Simulation summary

compound, symmetry, case, theory, computed lowest direct bandgap [eV]
orthorhombic Mg4Sn3S7, Imm2, under an applied pressure of 2 GPa, r2SCAN, 0.817